Ag3Pt4Rh (P3m1) by PBEsol (remark: doubtful) => density of states within about 0.2 eV of the Fermi level 1.215 states/eV per atom, largest spin moment on one atom 0.433 μB
Rh6TiHf (P4/mmm), (001) biaxial strain, ε = +2.4% by r2SCAN => density of states within about 0.2 eV of the Fermi level 0.909 states/eV per atom, energy relative to the unstrained cell 17.88 meV/atom, mean in-plane stress, positive in tension 7.720 GPa
PdPtCoSi3 (P4mm), at a pressure of 20 GPa by PBEsol => density of states within about 0.2 eV of the Fermi level 0.467 states/eV per atom
In3CuCo4 (P3m1) by SOGGA11 => density of states within about 0.2 eV of the Fermi level 1.317 states/eV per atom, spin polarisation near the Fermi level -64.01 %, largest spin moment on one atom 1.670 μB
SnZrS2Se2, 2D sheet by WC => density of states within about 0.2 eV of the Fermi level 0.142 states/eV per atom
Ga3PdPt2LaCa2 (Amm2) by HSE06 => density of states within about 0.2 eV of the Fermi level 0.409 states/eV per atom
RuPd5 (C2/m), +0.8% uniaxial strain along [100] by SOGGA => density of states within about 0.2 eV of the Fermi level 1.588 states/eV per atom, energy relative to the unstrained cell 0.673 meV/atom, uniaxial stress, positive in tension 1.918 GPa
SnFe5 (P-3m1) by LDA => density of states within about 0.2 eV of the Fermi level 0.894 states/eV per atom, spin polarisation near the Fermi level -21.58 %, largest spin moment on one atom 2.361 μB
Al5N4As (R-3m) by HSE06 => density of states within about 0.2 eV of the Fermi level 0.087 states/eV per atom
rock-salt CdSe by r2SCAN (remark: doubtful: the average over energy may be far from the value at the Fermi level itself, and can even change the other way) => density of states within about 0.2 eV of the Fermi level 0.174 states/eV per atom
Mo4Ti3 (I4/mmm), (001) biaxial strain, ε = -1.6% by r²SCAN+SOC => density of states within about 0.2 eV of the Fermi level 0.972 states/eV per atom
Sn4Pd2Ag (R-3m) by HSE06 (remark: doubtful) => density of states within about 0.2 eV of the Fermi level 0.300 states/eV per atom